At the B3LYP-D4/C-PCM level, Si-N bond scission by aqueous H3PO4 in Si(NHSiH3)(OH)2-NHSiH3 (a model cluster for Si3N4) (plus 3 explicit H2O, etchant conc. 1 M, proceeding associatively) (remark: this method missed its lab check; ωB97M-V's Si-N barriers are far below those from measured etch rates) shows a Gibbs free energy increase at 25 °C between the two points that define the ωB97M-V barrier of 37.5 kJ/mol.
At the r²SCAN+rVV10 on rescaled rev-vdW-DF2 geometries level, W in place of one Mo atom 2.4 Å below the Si-terminated hexagonal MoSi2(10-11) surface (remark: the same calculation in rev-vdW-DF2 missed its lab check on pure metals) shows a reaction energy ΔE for host + W(s) → W-substituted host + Mo(s) of 0.55 eV and a segregation energy ΔE_seg referenced to a like site 4.6 Å beneath the surface (negative values favour this site) of 0.03 eV.
At the ωB97M-V//ωB97X-D3(BJ) level, the gas-phase dissociative ionization e⁻ + WOCl4(NCMe) → WOCl3(NCMe) + Cl⁺ + 2 e⁻ (NCMe: acetonitrile) (remark: not checked against measurements) shows a thermodynamic threshold (T = 0 K) of 15.36 eV.
According to PBEsol ΔSCF on HSE06 geometries, the mean line of the regular O atoms inside the amorphous Hf0.5Zr0.5O2 in a stack of Hf0.5Zr0.5O2 on SiO2/Si(001) (remark: one small model of the interface; includes this model's interface dipole) has an O 1s photoelectron peak shift in binding energy, zeroed at the mean line within the amorphous SiO2 film on the channel's upper side of -1.44 eV.
According to scalar-relativistic MP2, an isolated pair of neutral Mg and Sb atoms (lowest electronic state found, head-on collision, by centre-of-mass energy) (remark: not checked against measurements) has a closest-approach distance at 1000 eV of 0.527 Å.
At the r2SCAN meta-GGA level, an In atom (bonded to 6 O at 2.04 to 2.60 Å) in amorphous 3:1:2 indium-gallium-zinc oxide (undefected host, quenched structure no. 3) (remark: such values missed their lab check, which had only other elements; a learned potential made the glass) shows a C_Q (e²qQ/h) of ¹¹⁵In of 233 MHz and an EFG asymmetry parameter η of 0.20.
According to r²SCAN+rVV10//rev-vdW-DF2, COOH adsorbed on Al-terminated θ-CuAl2(001) (remark: the same calculation in rev-vdW-DF2 missed its lab check) has an E_form (ref. H2O(g), CH4(g), H2(g)) of 1.34 eV.
According to DFT (PBEsol), Mg-doped tetragonal (P42/nmc) ZrO2 with Mg on 6.25% of cation sites and compensating vacancies on 3.12% of O sites (film constrained in plane to the (111) net of the polar phase, biaxially strained by 0%, own lowest-energy orientation, alloy modeled by one Zr30Mg2O62 SQS) (remark: the same calculation in r2SCAN+rVV10 missed its lab check) has a mean strain-clamped static permittivity, electronic plus ionic of 41.0, a static ε^S33 in the film frame, fourfold axis at ~55° to the film normal of 40.7, a minimum principal value of the static relative permittivity tensor at fixed strain of 22.0, a middle eigenvalue of the static dielectric tensor at fixed strain of 46.6 and a largest principal static dielectric constant at fixed strain of 54.4.
According to rev-vdW-DF2 with HSE06 band edges, a fluorine dopant on a germanium site (F(Ge)) in zinc blende Ge0.5Si0.5 (using elemental reference phases for the atomic chemical potentials) (remark: not checked against measurements) has a ΔHf (EF = E_VBM + Eg/2) of -0.80 eV and a thermodynamically stable charge state at EF = E_VBM + Eg/2 of -1 e.
According to r²SCAN+rVV10, brookite TiO2(001) (Pbca, free-standing slab, 10 cation layers) (indices defined for lattice constants 9.2, 5.4, 5.1 Å, nothing adsorbed) (remark: not checked against measurements) has a γ_surf (mean of both faces) of 1.4 J m-2 and a vacuum-level difference ΔE_vac between the two sides (absolute value) of 0.00 eV.
At the HSE06 on r²SCAN+rVV10 geometries level, Ba-doped tetragonal (P42/nmc) ZrO2 with Ba on 3.12% of cation sites and compensating vacancies on 1.56% of O sites (film constrained in plane to the (111) net of the polar phase, biaxially strained by +2%, own lowest-energy orientation, alloy modeled by one Zr31BaO63 SQS) (remark: not checked against measurements; the tetragonal cell is distorted, and is tetragonal only on average) shows a calculated band-gap energy (counting any defect levels) of 5.1 eV.
According to r²SCAN-D4//ωB97X-D3(BJ), the gas-phase dissociative electron attachment e⁻ + Ir(MeCp)(cod) → Ir(cod)⁻ + MeCp (cod: 1,5-cyclooctadiene) (remark: not checked against measurements) has a thermodynamic threshold (T = 0 K) of 4.18 eV.
At the rev-vdW-DF2//r²SCAN+rVV10 level, tricarbonyl(trimethylenemethane)ruthenium adsorbed on a full inhibitor layer of butanal (bound by butanal → C4H7O* + ½ H2; 5.6 per nm²), less one molecule per cell, on bare TiN(100) (1.78 nm² cell) (remark: not checked against measurements) shows an adsorption energy of the intact molecule, negative when bound of -0.32 eV.
At the HSE06 hybrid DFT level, Si dangling bond with two Si and one O back bonds near the Si(001)/Al2O3 interface (0.6 Å into the Si from interface 1, the upper (001) face of Si against Al2O3, total charge 0, reaction: Si-H + HF → Si-F + H2) (remark: one path at one site in one model; not checked against measurements) shows an energy of the initial state with respect to a lone neutral passivated site and a free HF molecule of -0.36 eV, a transition state (TS) energy with the non-interacting neutral passivated defect and HF gas molecule as the reference of 1.34 eV, an EFS relative to isolated neutral passivated site + HF(g) of -0.10 eV and an asymptotic reaction energy (separated reactants to separated products) of -0.92 eV.
At the ωB97X-D3(BJ) level, gaseous HfCl3I⁺ (doublet, cation of: trichloroiodohafnium) shows a highest chlorine atomic spin population (Hirshfeld) of 0.10 and a Hirshfeld spin density on I of 0.89.
At the ωB97M-V//ωB97X-D3(BJ) level, O atom elimination from ReO3H upon gas-phase electron capture to leave the ReO2H⁻ anion (remark: not checked against measurements) shows a thermodynamic threshold (T = 0 K) of 3.89 eV.
At the r²SCAN+rVV10 level, the reaction O-H* + MoOF4 → O-MoOF3* + HF on amorphous MoO3 with an OH density of 4.1 nm⁻², as a model of native Mo oxide (lateral cell area: 1.46 nm²) (remark: this method missed its lab check on barriers; a lower path may exist; from a constrained structure, not a true saddle; one patch of a glass that a learned potential made) shows an activation energy Ea referenced to the adsorbed state of 0.65 eV and a ΔETS (vs. separated reactants) of -0.41 eV.
At the r²SCAN-D4//ωB97X-D3(BJ) level, gaseous 1,3-C4F6 (name: hexafluoro-1,3-butadiene) shows an adiabatic ionization potential of 8.59 eV.
At the RPBE on r²SCAN geometries level, amorphous Ta4N with one added Rh atom (initial guess: largest voids, structure relaxed, mean across sites) (remark: not checked against measurements; a learned potential made the glass) shows an insertion energy relative to bulk Rh of -1.05 eV.
According to r²SCAN+rVV10, a Ti atom (in Br3Ti; bonded to 3 Br, and to 4 Si of the surface) of reacted TiBr4 (split into Br3Ti (on Si) and Br (on Si)) on bare Si(100), with buckled dimers (p(2×2)) (coverage 0.85 per nm²) (remark: other products may be lower) has a minimum Ti–Br bond length of 2.35 Å, a d_max(Ti–Br) of 2.63 Å, a shortest Ti–Si_surf bond distance of 2.54 Å, a longest Ti–Si(surf) bond length of 3.10 Å and a height along the surface normal, measured from the adsorbate-free slab's topmost heavy atom of 1.4 Å.
According to r²SCAN-D4//ωB97X-D3(BJ), the gas-phase dissociative ionization e⁻ + BH(NMe2) → BH⁺ + NMe2 + 2 e⁻ (remark: not checked against measurements) has a thermodynamic threshold (T = 0 K) of 14.31 eV.
At the PBEsol on r²SCAN geometries level, Al migration by the vacancy mechanism in TaC (Fm-3m) (on C's site, paired with a vacancy of C) (remark: the same calculation in r2SCAN missed its lab check) shows an activation energy of diffusion at a fixed vacancy concentration of 2.24 eV.
At the scalar-relativistic r²SCAN level, the I–Pt pair (neutral atoms, isolated) (lowest state found, E(AB) − E(A) − E(B)) (remark: not checked against measurements; lacks spin-orbit coupling, which matters here) shows an interaction energy ΔE_int at 2 Å of -0.549 eV and an interaction energy ΔE_int at 2.2 Å of -2.668 eV.
According to scalar-relativistic r²SCAN, an isolated pair of neutral B and Y atoms (lowest electronic state found) has an energy gap between the two lowest electronic configurations found at 0.45 Å of 0.97 eV, an energy gap between the two lowest electronic configurations found at 1.5 Å of 0.73 eV, an energy gap between the two lowest electronic configurations found at 1.6 Å of 0.46 eV and an energy gap between the two lowest electronic configurations found at 2 Å of 0.43 eV.